Calculated properties

Q: What does harmonic transition-state theory on optB88-vdW//rev-vdW-DF2 give for the dissociation of CH3CH2CH2CH2* into CH3CH2CH2CH* and H* on the Si-terminated TiSi(210) surface (lattice parameters b < c < a) (remark: the same calculation in rev-vdW-DF2 missed its lab check on barriers; the barrier may be too low, as DFT didn't follow the whole path)?
A: The log10 of the rate constant of the forward reaction in s⁻¹ at 200 °C is 5.7, the log10 of the rate constant of the forward reaction in s⁻¹ at 300 °C is 6.9, the log10 of the rate constant of the forward reaction in s⁻¹ at 400 °C is 7.8 and the log10 k_b (s⁻¹ per site, unit coverages) at 300 °C is 4.6.

Q: What does harmonic transition-state theory on RPBE//rev-vdW-DF2 give for dissociation of adsorbed Si2Cl6 into SiCl2SiCl3* and Cl* on Si-terminated CoSi2(111) bearing 1.8 PF3 per nm² (1.12 nm² cell) (remark: may be too fast, as any rise to the separated fragments isn't counted; the reactant is unbound in this method, so this means little)?
A: The log10 of the rate constant of the forward reaction in s⁻¹ at 200 °C is -2.9, the log10 of the rate constant of the forward reaction in s⁻¹ at 300 °C is -0.2 and the log10 of the rate constant of the forward reaction in s⁻¹ at 400 °C is 1.7.

Q: What does harmonic transition-state theory on rev-vdW-DF2 give for the reaction N2H4* → 2 NH2* on Ru(0001) precovered with 1.3 dmbd per nm² (1.59 nm² cell, dmbd: 2,3-dimethylbutadiene) (remark: this method missed its lab check on clean surfaces' barriers)?
A: The log10 of the rate constant of the forward reaction in s⁻¹ at 200 °C is 9.9, the log10 of the rate constant of the forward reaction in s⁻¹ at 300 °C is 10.4, the log10 of the rate constant of the forward reaction in s⁻¹ at 400 °C is 10.9 and the log10 k_b (s⁻¹ per site, unit coverages) at 300 °C is -4.7.

Q: What does harmonic transition-state theory on optB88-vdW//rev-vdW-DF2 give for the step CH3NC(CH2)NCH2* → CH3NC(CH2)N* + CH2* on the θ phase of CuAl2, (101) facet, Al/Cu-terminated (remark: the same calculation in rev-vdW-DF2 missed its lab check on barriers)?
A: The log10 of the rate constant of the forward reaction in s⁻¹ at 200 °C is 0.9, the log10 of the rate constant of the forward reaction in s⁻¹ at 300 °C is 3.2 and the log10 of the rate constant of the forward reaction in s⁻¹ at 400 °C is 4.7.

Task: estimate the harmonic transition-state theory on rev-vdW-DF2 result for the reaction SiH3CH3* → CH3* + SiH3* on the Ni/Si termination of NiSi(111) precovered by Cp at 1.9 per nm² (1.54 nm² cell) (remark: this method missed its lab check on clean surfaces' barriers; an adsorbed state may be short-lived; only an estimate, as no saddle converged).
Answer: log10 of the rate constant of the forward reaction in s⁻¹ at 200 °C 0.5, log10 of the rate constant of the forward reaction in s⁻¹ at 300 °C 2.2 and log10 of the rate constant of the forward reaction in s⁻¹ at 400 °C 3.4

Task: estimate the harmonic transition-state theory on RPBE//rev-vdW-DF2 result for the reaction CO2* → CO* + O* on Rh(100) (remark: the reactant is unbound in this method, so this means little).
Answer: log10 of the rate constant of the forward reaction in s⁻¹ at 200 °C 11.5, log10 of the rate constant of the forward reaction in s⁻¹ at 300 °C 11.9 and log10 of the rate constant of the forward reaction in s⁻¹ at 400 °C 12.1

Q: What does harmonic transition-state theory on rev-vdW-DF2 give for the reaction Al(hfac)(CH3)* → Al(CH3)* + hfac* on Al/Cu-terminated η2-CuAl(001) (axes b < c < a) (hfac: hexafluoroacetylacetonate) (remark: this method missed its lab check on barriers; a lower path, on which other bonds change too, may exist)?
A: The log10 of the rate constant of the forward reaction in s⁻¹ at 200 °C is -6.7, the log10 of the rate constant of the forward reaction in s⁻¹ at 300 °C is -3.1, the log10 of the rate constant of the forward reaction in s⁻¹ at 400 °C is -0.6 and the log10 k_b (s⁻¹ per site, unit coverages) at 300 °C is 6.0.

Q: What does harmonic transition-state theory on rev-vdW-DF2 give for the reaction ZrCl* + H* → Zr* + HCl* on Al-terminated D023-ZrAl3(110) (remark: this method missed its lab check on barriers; a lower minimum lies just before the saddle; no saddle was found on the path)?
A: The log10 k_fwd (s⁻¹ per site, unit coverages) at 200 °C is -13.9, the log10 k_fwd (s⁻¹ per site, unit coverages) at 300 °C is -8.9 and the log10 k_fwd (s⁻¹ per site, unit coverages) at 400 °C is -5.4.

Task: estimate the harmonic transition-state theory on r2SCAN+rVV10//rev-vdW-DF2 result for the reaction MoCp2Cl2* + Zn* → MoCp2Cl* + ZnCl* on Mo(110) precovered with 14.3 Zn per nm² (1.75 nm² cell) (remark: the same calculation in rev-vdW-DF2 missed its lab check on clean surfaces' barriers; the path may rise further; only an estimate, as no saddle converged; may be too fast, as any rise to the separated fragments isn't counted).
Answer: log10 k_fwd (s⁻¹ per site, unit coverages) at 200 °C 9.4, log10 k_fwd (s⁻¹ per site, unit coverages) at 300 °C 9.9 and log10 k_fwd (s⁻¹ per site, unit coverages) at 400 °C 10.3

Task: estimate the harmonic transition-state theory on optB88-vdW//rev-vdW-DF2 result for the reaction SiClN(CH3)2* → SiN(CH3)2* + Cl* on Si-terminated HfSi(210) (axes b < c < a) (remark: the same calculation in rev-vdW-DF2 missed its lab check on barriers).
Answer: log10 of the rate constant of the forward reaction in s⁻¹ at 200 °C 12.2, log10 of the rate constant of the forward reaction in s⁻¹ at 300 °C 12.3, log10 of the rate constant of the forward reaction in s⁻¹ at 400 °C 12.4 and log10 k_b (s⁻¹ per site, unit coverages) at 300 °C 8.7

Q: What does harmonic transition-state theory on RPBE//rev-vdW-DF2 give for dissociation of adsorbed RuF5 into RuF4* and F* on Al-terminated RuAl(100) bearing 2.8 CH3CH(CH2)CH3 per nm² (1.07 nm² cell) (remark: it may split as it lands; may be too fast, as any rise to the separated fragments isn't counted)?
A: The log10 of the rate constant of the forward reaction in s⁻¹ at 200 °C is 5.6, the log10 of the rate constant of the forward reaction in s⁻¹ at 300 °C is 6.9 and the log10 of the rate constant of the forward reaction in s⁻¹ at 400 °C is 7.9.

Q: What does harmonic transition-state theory on optB88-vdW//rev-vdW-DF2 give for the reaction ZrCp2Cl2* → ZrCpCl2* + (Cp)* on Si-terminated ZrSi2(021) (axes c < a < b) (remark: the same calculation in rev-vdW-DF2 missed its lab check on barriers; the barrier may be far too high, as the path may not begin at the reactant's lowest pose; the saddle is mainly another motion than the bond's breaking)?
A: The log10 of the rate constant of the forward reaction in s⁻¹ at 200 °C is 2.6, the log10 of the rate constant of the forward reaction in s⁻¹ at 300 °C is 4.4, the log10 of the rate constant of the forward reaction in s⁻¹ at 400 °C is 5.6, the log10 k_b (s⁻¹ per site, unit coverages) at 300 °C is -3.0 and the log10 γ at 300 °C, γ = reaction probability per gas-surface collision is -3.6.

Task: estimate the harmonic transition-state theory on optB88-vdW//rev-vdW-DF2 result for the dissociation of adsorbed SiBr into adsorbed Br and adsorbed Si on the Si-terminated Mo5Si3(110) surface (remark: the same calculation in rev-vdW-DF2 missed its lab check on barriers).
Answer: log10 of the rate constant of the forward reaction in s⁻¹ at 200 °C 4.7, log10 of the rate constant of the forward reaction in s⁻¹ at 300 °C 6.1, log10 of the rate constant of the forward reaction in s⁻¹ at 400 °C 7.1 and log10 k_b (s⁻¹ per site, unit coverages) at 300 °C 4.5

Task: estimate the harmonic transition-state theory on r2SCAN+rVV10//rev-vdW-DF2 result for breakdown of CH3N(CH)CH already adsorbed on platinum (111) into CH3NCH* and CH* (remark: the same calculation in rev-vdW-DF2 missed its lab check on barriers).
Answer: log10 of the rate constant of the forward reaction in s⁻¹ at 200 °C 2.5, log10 of the rate constant of the forward reaction in s⁻¹ at 300 °C 4.5, log10 of the rate constant of the forward reaction in s⁻¹ at 400 °C 6.0 and log10 k_b (s⁻¹ per site, unit coverages) at 300 °C -1.6

Task: estimate the harmonic transition-state theory on rev-vdW-DF2 result for the reaction IrCp(CO)2* → Ir(CO)2* + (Cp)* on Ir(111) precovered with 1.2 (Cp) per nm² (1.61 nm² cell) (remark: this method missed its lab check on clean surfaces' barriers; an adsorbate's ring lies on the surface, and has nearly left its metal; may be too fast, as any rise to the separated fragments isn't counted).
Answer: log10 of the rate constant of the forward reaction in s⁻¹ at 200 °C 8.6, log10 of the rate constant of the forward reaction in s⁻¹ at 300 °C 9.5 and log10 of the rate constant of the forward reaction in s⁻¹ at 400 °C 10.1

Task: estimate the harmonic transition-state theory on RPBE//rev-vdW-DF2 result for the reaction Ti(CH2)(CH3)Cp2* → Ti(CH3)Cp2* + CH2* on Si/Ti-terminated Ti5Si3(0001) (remark: a bond is so stretched that an adsorbate may be little more than its pieces; the program warned about an electronic state; an adsorbate's ring lies on the surface, and has nearly left its metal; the barrier may be far too high, as the path may not begin at the reactant's lowest pose).
Answer: log10 of the rate constant of the forward reaction in s⁻¹ at 200 °C 7.7, log10 of the rate constant of the forward reaction in s⁻¹ at 300 °C 8.6 and log10 of the rate constant of the forward reaction in s⁻¹ at 400 °C 9.2

Task: estimate the harmonic transition-state theory on RPBE//rev-vdW-DF2 result for the reaction Ni(Me-amd)2* → Ni(CH3NC(CH3)NCH2)(Me-amd)* + H* on Al/Ni-terminated NiAl(110) precovered with 11.0 H per nm² (1.64 nm² cell, Me-amd: N,N'-dimethylacetamidinate) (remark: may be too fast, as any rise to the separated fragments isn't counted).
Answer: log10 of the rate constant of the forward reaction in s⁻¹ at 200 °C -7.7, log10 of the rate constant of the forward reaction in s⁻¹ at 300 °C -4.2, log10 of the rate constant of the forward reaction in s⁻¹ at 400 °C -1.7 and decadic logarithm of the reactive sticking coefficient at 300 °C in the absence of blocking by the layer -21.9

Task: estimate the harmonic transition-state theory on RPBE//rev-vdW-DF2 result for the reaction Sc(Me-amd)3* + H* → Sc(Me-amd)2* + HMe-amd* on Al/Sc-terminated Al3Sc(111) precovered with 6.9 H per nm² (2.03 nm² cell, HMe-amd: N,N'-dimethylacetamidine, Me-amd: N,N'-dimethylacetamidinate) (remark: the search may have missed a lower arrangement of the layer; the barrier may be too low, as DFT didn't follow the whole path; a lower path may have been missed; only an estimate, as no saddle converged; may be too fast, as any rise to the separated fragments isn't counted).
Answer: log10 k_fwd (s⁻¹ per site, unit coverages) at 200 °C 2.9, log10 k_fwd (s⁻¹ per site, unit coverages) at 300 °C 4.7 and log10 k_fwd (s⁻¹ per site, unit coverages) at 400 °C 6.0

Task: estimate the harmonic transition-state theory on RPBE//rev-vdW-DF2 result for TaI5* scission to TaI4* + I* on Al-terminated Al3Ta (110) precovered by 5.7 I nm⁻² (1.4 nm² cell) (remark: the layer rearranges into a higher form than its reference, and a lower one may exist; no saddle was found on the path; may be too fast, as any rise to the separated fragments isn't counted; the reactant is unbound in this method, so this means little).
Answer: log10 of the rate constant of the forward reaction in s⁻¹ at 200 °C 6.0, log10 of the rate constant of the forward reaction in s⁻¹ at 300 °C 7.4 and log10 of the rate constant of the forward reaction in s⁻¹ at 400 °C 8.4

Task: estimate the harmonic transition-state theory on RPBE//rev-vdW-DF2 result for cleavage of hydrogen from surface-bound CHOH, with HCO and H both staying adsorbed, on Ni2Al3(10-11) terminated by aluminum.
Answer: log10 of the rate constant of the forward reaction in s⁻¹ at 200 °C 5.8, log10 of the rate constant of the forward reaction in s⁻¹ at 300 °C 7.0, log10 of the rate constant of the forward reaction in s⁻¹ at 400 °C 7.9 and log10 k_b (s⁻¹ per site, unit coverages) at 300 °C -5.4

Q: What does harmonic transition-state theory on optB88-vdW//rev-vdW-DF2 give for the reaction Al(CH3)3* → Al(CH3)2* + CH3* on Al/Ir-terminated IrAl(110) precovered with 2.9 CH2CHCH2 per nm² (1.02 nm² cell) (remark: the same calculation in rev-vdW-DF2 missed its lab check on clean surfaces' barriers; a bond is so stretched that an adsorbate may be little more than its pieces; an adsorbed state may be short-lived; it may split as it lands; no saddle, as the path falls straight to the products)?
A: The log10 of the rate constant of the forward reaction in s⁻¹ at 200 °C is 11.7, the log10 of the rate constant of the forward reaction in s⁻¹ at 300 °C is 11.8 and the log10 of the rate constant of the forward reaction in s⁻¹ at 400 °C is 12.0.

Q: What does harmonic transition-state theory on r2SCAN+rVV10//rev-vdW-DF2 give for the reaction Ti(CH3CH(CH3)O)4* → TiO(CH3CH(CH3)O)3* + CH3CHCH3* on N/Ti-terminated TiN(100) (remark: the same calculation in rev-vdW-DF2 missed its lab check on barriers)?
A: The log10 of the rate constant of the forward reaction in s⁻¹ at 200 °C is 2.7, the log10 of the rate constant of the forward reaction in s⁻¹ at 300 °C is 4.6, the log10 of the rate constant of the forward reaction in s⁻¹ at 400 °C is 6.1, the log10 k_b (s⁻¹ per site, unit coverages) at 300 °C is -1.7 and the log10 γ at 300 °C, γ = reaction probability per gas-surface collision is 0.0.

Task: estimate the harmonic transition-state theory on rev-vdW-DF2 result for the reaction SiH3CH3* → SiH2CH3* + H* on Si-terminated tetragonal MoSi2(112) precovered with 8.1 Cl per nm² (1.24 nm² cell) (remark: this method missed its lab check on clean surfaces' barriers; the surface itself rearranges; the layer has a lower arrangement that the search missed; the layer rearranges into a higher form than its reference, and a lower one may exist; may include a further rebuilding of the surface).
Answer: log10 of the rate constant of the forward reaction in s⁻¹ at 200 °C -5.3, log10 of the rate constant of the forward reaction in s⁻¹ at 300 °C -2.3 and log10 of the rate constant of the forward reaction in s⁻¹ at 400 °C -0.1

Q: What does harmonic transition-state theory on rev-vdW-DF2 give for Rh(CH2CHCH2)(CO)2(ads) → Rh(CH2CCH2)(CO)2(ads) + H(ads) on Si-terminated RhSi(011), MnP structure with axes b < a < c, at an I precoverage of 7.6 nm⁻² (1.58 nm² cell) (remark: this method missed its lab check on clean surfaces' barriers; an adsorbed state may be short-lived; may be too fast, as any rise to the separated fragments isn't counted)?
A: The log10 of the rate constant of the forward reaction in s⁻¹ at 200 °C is -17.0, the log10 of the rate constant of the forward reaction in s⁻¹ at 300 °C is -11.7 and the log10 of the rate constant of the forward reaction in s⁻¹ at 400 °C is -8.1.